| formula | symmetry | method | remark | formation energy [eV per atom] |
|---|---|---|---|---|
| In4Ga4SSe7 | Pm | PET-MAD-S 1.6+D3(BJ) (machine-learned potential) | - | -0.67 |
| TiPtS$_{2}$Se$_{2}$ | #10 | PET-OMAD-S (machine-learned potential) | doubtful: it includes the strain energy of another functional's geometry | -0.74 |
| Eu3Ni6Ga2 | Im-3m | PBE+U | - | -0.26 |
| Tm$_{3}$Nd$_{2}$Co$_{2}$In$_{4}$ intermetallic | #55 | DFT-PBE | - | -0.40 |
| As$_{2}$Sb$_{2}$S$_{3}$Te$_{3}$ | #8 | DFT-PBE | doubtful: it includes the strain energy of another functional's geometry | -0.04 |
| RbNi3Al8O17 | R3m | PBE+U | - | -2.70 |
| InAlPAs | #160 | DFT (LDA) | - | -0.33 |
| Cr7Ru6C8 | P6/m | DFT-PBE | - | 0.34 |